Simulation summary

PET-OMAD-S (machine-learned potential) gives Sn₃SiGe₄ in P4̄3m, no. 215 a volume of 26.5 A^3/atom. Stillinger-Weber (force field) gives Zn₆S₄TeSe in R3, no. 146 a volume of 21.9 A^3/atom.